Calculated properties

compound  symmetry  case  theory  remark  result
4H-SiC  P63mc  Sc on Si's site next to vanadium (V, which isn't a vacancy) on Si's site, in its lowest form at each charge  HSE  its two charges lie on unlike sites or axes; not checked against measurements  transition level ε(+/0) measured from the VBM 0.05 eV; ∂(ε(+1/0) − E_VBM)/∂P 3 meV/GPa; pressure coefficient of EC − ε(+1/0) -1 meV/GPa
SiCl3I/Ti5Si3(0001) with mixed Si/Ti termination  -  -  rev-vdW-DF2  this method missed its lab check; the program warned about an electronic state  E_ads (negative if bound) -2.61 eV; E_f (vs. HCl(g), SiH4(g), HI(g), H2(g)) -5.61 eV